Co2FeAl [Fm-3m]
functional: PBEsol+SOC
net magnetization: 1.2 μB/atom
expt.: saturation moment per atom 1.32 μB (L2_1, 4 K)

tetragonal ZnAgCsTe2 [I-4m2]
functional: GGA-PBEsol
remark: without LO-TO splitting
highest optical phonon frequency at Γ: 157 cm-1

cubic PtTiSi [F-43m], +1% biaxial strain in the (001) plane, other dimensions held
functional: HSE
calculated E_gap: 1.6 eV

monoclinic Cd2ZnMgTe4 [Cm]
functional: PBEsol+D3(BJ)
calculated E_gap: 1.0 eV